DFT results

- α-cristobalite SiO<sub>2</sub>(101) slab with 4.9 single Si–OH groups per square nanometer of surface, reaction Al-O-H* + Sn(NMe2)4 → Al-O-Sn(NMe2)3* + HNMe2 (next cycle's ligand exchange; following O-H* + AlMe3 → O-AlMe2* + CH4 and then O-AlMe2* + H2O → O-AlMe(OH)* + CH4 and then O-AlMe(OH)* + H2O → O-Al(OH)2* + CH4; the grafted Al is bonded to one O and one OH of the surface), 1.63 nm² surface cell: rev-vdW-DF2//r2SCAN+rVV10 (remark: r2SCAN+rVV10 missed its lab check on barriers; a barrierless path may exist; a lower path may exist; the starting surface has a lower form) activation barrier (from the adsorbed state) 0.18 eV, transition-state energy (relative to the separated reactants) -1.33 eV, reverse barrier (from the adsorbed products) 0.59 eV, overall barrier (largest rise from any state to a later one, desorption included) 0.76 eV